Calculated properties

an O vacancy with added 2 H near the interface of SiO2 on Si(001) (model 2), 0.8 Å into the Si from interface 1 by DFT (r2SCAN) (remark: one site in one model; a metastable level in HSE06; the same calculation in HSE06 missed its lab check) → ε(+2/+1) − E$_{VBM}$, Si 0.03 eV, ε(-1/-2) − E$_{VBM}$, Si 0.58 eV
V_O near the HfSiO$_4$/Si(001) interface, 1.2 Å into the amorphous HfSiO4 from interface 2, the lower (001) face of Si against HfSiO4, at a site bonded to 1 Hf + 1 Si by hybrid DFT (HSE06) (remark: one site in one model; a metastable level; not converged with the cell's size; a lower structure may be missing; this method missed its lab check) → ε(+2/+1) − E$_{VBM}$, Si 0.02 eV, (+2/+1) charge transition level below the CBM of Si 1.11 eV, (+2/+1) charge transition level above the VBM of amorphous HfSiO$_4$ 3.33 eV, CTL (+2/+1) depth below the a-HfSiO$_4$ CBM 2.57 eV
V_N–O complex near the Si(001)/Si$_3$N$_4$ interface, 2.1 Å into the amorphous Si3N4 from interface 1 by HISS (remark: one site in one model; one charge is only metastable; the same calculation in HSE06 missed its lab check) → ε(+1/0) − E$_{VBM}$, Si 1.78 eV
near-interface Si vacancy in Si$_2$N$_2$O/Si(001), 5.2 Å into the Si from interface 1, at a site bonded to 4 Si by TASK (remark: one site in one model; one charge is only metastable; the same calculation in HSE06 missed its lab check) → ε(+2/0) − E$_{VBM}$, Si -0.49 eV